Calculated properties

crystal	space group	system	functional	remark	result
α-quartz GeO2	P3121	molybdenum interstitial	DD-RSH-CAM	a lower state may be missing; less sure for a partly filled d or f shell; the host's gap may be too wide; this method missed its lab check	(0/+) defect level above the top of the valence band 5.67 eV; (0/+) defect level below the bottom of the conduction band 2.99 eV; (2-/0) defect level above the top of the valence band 6.88 eV; (2-/0) defect level below the bottom of the conduction band 1.78 eV
decomposition of surface-bound CH3CH(CH2)OH to surface-bound CH3C(CH2)OH and hydrogen adatom on Mo(110)	-	-	RPBE//rev-vdW-DF2	-	activation barrier relative to the adsorbed reactant 0.34 eV
InGaZnO4 in the amorphous state	-	O atom (neighbours Ga at 1.80 Å (which has 4 O), Zn at 1.87 Å (4 O), In at 2.20 Å (6 O); 3.53 Å from the defect) at an O vacancy (charge 0; the missing O was bonded to 1 Ga and 2 Zn; nearest metals Zn at 1.8 Å, Zn at 2.4 Å, Ga at 3.5 Å, Zn at 3.6 Å and Zn at 3.6 Å)	LAK with a full core hole on r2SCAN geometries	such values missed their lab check; a learned potential made the glass; it may ionize in a larger cell; includes a lasting rearrangement of the glass	O K-edge XAS onset shift vs. the same atom in the defect-free structure -0.35 eV; centre-of-gravity shift of the O K-edge absorption spectrum with respect to the same atom in the defect-free cell 0.28 eV
gaseous SiH2(PMe3)	-	name: dihydrido(trimethylphosphine)silicon	ωB97M-V//ωB97X-D3(BJ)	not checked against measurements; the ion is at best metastable	vertical detachment energy (VDE) of the anion as a loosely bound fragment complex 1.20 eV
B-doped wurtzite AlN with B on 16.7% of cation sites	-	stress-free, one quasi-random Al40B8N48 cell	r2SCAN+rVV10	-	effective coordination number of Al 4.0; mean bond length at Al sites 1.877 Å; effective coordination number of B 3.9; mean bond length at B sites 1.649 Å; effective coordination number of N 3.7; mean bond length at N sites 1.814 Å
InSb	-	iron-for-indium substitution, with the pure elements as reservoirs	r2SCAN+rVV10 with HSE06 band edges	an unsure finite-size correction; not checked against measurements	formation energy with the Fermi level at midgap 1.74 eV; q minimizing the formation energy E_f(q) at EF = Eg/2 above the VBM 0.00 e
elementary step TiI4* + AlCl3* → AlCl3I* + TiI3* on Al-terminated Al3Ti(110)	-	-	harmonic transition-state theory on rev-vdW-DF2	this method missed its lab check on barriers; the program warned about an electronic state; only an estimate, as no saddle converged	log10 k_fwd (s⁻¹ per site, unit coverages) at 200 °C -2.4; log10 k_fwd (s⁻¹ per site, unit coverages) at 300 °C 0.3; log10 k_fwd (s⁻¹ per site, unit coverages) at 400 °C 2.2; 300 °C reverse rate constant per site at unit coverages, log10(k/s⁻¹) 6.2
Si–O bond cleavage at Si(OH)2-O in the Si(OH)2O(SiH2O)2 ring (a cluster model of strained SiO2) by H3PO4 in aqueous solution	-	3 further explicit waters, etchant at 1 mol/L, associative path	r2SCAN-D4/SMD//B3LYP-D4	this method missed its lab check; the change with temperature is unreliable	log10 k (Eyring, per bond, k in s⁻¹, 80 °C, 1 M etchant) 1.6; log10 k (Eyring, per bond, k in s⁻¹, 160 °C, 1 M etchant) 1.6
Ru(0001), with a quarter layer of O in hcp hollows (2×2)	-	N atom (in C6H18N3Si; bonded to 2 C and Si; one of 3 alike) of reacted SiH(NMe2)3 (split into C6H18N3Si (on O) and H (on Ru)), coverage 0.99 per nm²	PBEsol ΔSCF on r2SCAN+rVV10 geometries	not checked against measurements; other products may be lower; the hole is probably overscreened in this small cell	N 1s binding energy shift with respect to N bound to 2 C and one Si in gaseous tris(dimethylamino)silane after addition of the adsorbate-free substrate's work function 0.39 eV
first transition state in the aqueous cleavage of the B-O bond of [B(OH)F2-OSiH3]⁻ (a cluster model of borosilicate glass) by H3PO4	-	3 further explicit waters, etchant at 1 mol/L, dissociative path; at this point: B-O breaks and H transfer	ωB97M-V/SMD//B3LYP-D4	-	bond order (Wiberg) of the B–O linkage to the departing fragment 0.20; IAO partial charge of the central B 1.07 e; q_IAO(leaving O) -0.85 e
bare (110) face of tungsten	-	reaction HfCp(NMe2)3 → C11H22HfN3* + H* (by C-H scission; HfCp(NMe2)3 = (cyclopentadienyl)tris(dimethylamido)hafnium) at a full inhibitor layer of benzotriazole (bound by benzotriazole → C6H5N3*; 2.0 per nm²), 1.48 nm² cell	optB88-vdW//r2SCAN+rVV10	not checked against measurements; a product has no bond to the surface, and might desorb	reaction energy from the separated reactants to the adsorbed products -0.57 eV
otherwise clean GaAs(111)A-2×2	-	reaction H* + H* → H2(g) (recombinative desorption) at two bonded surface atoms (Ga-H and As-H), 1.66 nm² cell	ωB97M-V//r2SCAN+rVV10	not checked against measurements	energy change of reaction, final state = separated products -0.07 eV; pre-desorption reaction energy (to adsorbed products) -0.14 eV; desorption energy of the gaseous product 0.07 eV
CH3CH2CH3 adsorbed on Si-terminated HfSi(210) (axes b < c < a)	-	-	detailed balance with unit sticking on rev-vdW-DF2	this method missed its lab check on binding energies	log10(kd/s⁻¹) for desorption at 200 °C 10.8; log10(kd/s⁻¹) for desorption at 300 °C 11.5; log10(kd/s⁻¹) for desorption at 400 °C 12.0
gaseous MoCl5(OH)	-	name: pentachloro(hydroxo)molybdenum	ωB97M-V//ωB97X-D3(BJ)	not checked against measurements	vertical ionization energy 10.84 eV; adiabatic ionization energy (rearranged cation) 8.73 eV
CHCHC* dissociation into CHC* and CH* on the Co/Si-terminated CoSi(100) surface	-	-	harmonic transition-state theory on optB88-vdW//rev-vdW-DF2	the same calculation in rev-vdW-DF2 missed its lab check on barriers	log10 of the forward rate coefficient in s⁻¹ at 200 °C -4.5; log10 of the forward rate coefficient in s⁻¹ at 300 °C -1.4; log10 of the forward rate coefficient in s⁻¹ at 400 °C 0.9; 300 °C reverse rate constant per site at unit coverages, log10(k/s⁻¹) 3.7
gas-phase DEA reaction W(O)H2 + e⁻ → W(O)H + H⁻	-	-	B2GP-PLYP-D3(BJ)//ωB97X-D3(BJ)	not checked against measurements	reaction threshold energy from thermochemistry at 0 K 2.78 eV
m-Hf0.5Zr0.5O2 (011) slab in vacuum (P21/c, 8 cation layers)	-	Hf and Zr in alternate planes, at +3% biaxial strain, bare	one-shot HSE06 on r2SCAN+rVV10 orbitals and geometries	this method missed its lab check; the k-mesh can miss a band edge	bulk-referenced ionization potential on the side with the higher vacuum level 6.98 eV; depth of the bulk valence band maximum below the lower of the two surface vacuum levels 6.90 eV
H3PO4-assisted hydrolysis of the Si–N bond in SiH(NH2)2-NHSiH3 (a cluster model of H-rich nitride or polysilazane) in aqueous solution	-	3 further explicit waters, etchant at 1 mol/L, associative path	B3LYP-D4/C-PCM	this method missed its lab check; probably overstates the barrier, as another protonated group would leave first; ωB97M-V's Si-N barriers are far below those from measured etch rates	ΔG at 25 °C from the lower to the upper of the two points defining the ωB97M-V barrier 52.8 kJ mol⁻¹
clean monoclinic HfO2(001) substrate after CH4 adsorption	-	coverage 0.95 per nm², intact	ωB97M-V//r2SCAN+rVV10	the surface is metastable, as it has a lower form	adsorption energy E_ads (negative = exothermic) -0.28 eV
amorphous multicomponent oxide with In, Ga and Zn cations in a mole ratio of 2:1:3	-	O atom (bonded to 1 In and 3 Zn; 3.35 Å from the defect) at interstitial H (charge +1; as a hydroxyl; nearest metals Zn at 2.3 Å, In at 2.3 Å, Zn at 2.4 Å, Ga at 2.7 Å and Zn at 3.0 Å)	HSE06 on r2SCAN geometries	such values missed their lab check; a learned potential made the glass	¹⁷O C_Q -1.67 MHz
amorphous-phase W5Si3	-	melt-quenched	PBEsol	a learned potential made the glass	density of states at the Fermi energy N(EF) 0.55 states/(eV atom); energy above the I4/mcm crystal 0.293 eV/atom
polar orthorhombic (Pca21) ZrO2 with N on 3.12% of the anion sites and compensating vacancies on 1.56% of the O sites	-	(111) film at 0% biaxial strain, Zr32O61N2 cell	r2SCAN+rVV10	-	average volume per cation 34.04 Å3; d_polar, anion average, referenced to fluorite sites 0.273 Å; mean of the two in-plane normal stresses (positive in tension) 0.2 GPa
adsorption system SiHOC(CH3)(CHC(CH3)(O)) on iridium (211)	-	-	optB88-vdW//rev-vdW-DF2	the same calculation in rev-vdW-DF2 missed its lab check	formation energy ΔEf with respect to gaseous CH4, H2O, SiH4 and H2 0.87 eV
non-polar orthorhombic (Pbcn) HfO2 with Nb on 6.25% of the cation sites and N on 3.12% of the anion sites	-	stress-free, one quasi-random Hf30Nb2O62N2 cell	r2SCAN+rVV10	not checked against measurements	ΔE relative to the polar Pca2_1 phase 53.4 meV per formula unit